Si vacancy on the Mo/Si-terminated (110) surface of C11b MoSi2, ideal cut; PBEsol (remark: the same calculation in r2SCAN missed its lab check on pure metals' adatoms; this ideal face wouldn't be stable in equilibrium; may not be converged with the cell's size); ΔEf + ΔEm for diffusive transport along [-110], stoichiometric crystal at 300 °C 1.95 eV; Arrhenius activation energy for diffusion (formation + migration) at right angles to [-110], stoichiometric material at 300 °C 1.98 eV
tetragonal tungsten disilicide (I4/mmm), W_Si-V_Si pair; RPBE (remark: the same calculation in r2SCAN missed its lab check on diffusion in compounds; uses lower magnetic states in which it wasn't relaxed; may not be converged with the cell's size); Q⊥c (formation plus migration), stoichiometric crystal at 300 °C 5.92 eV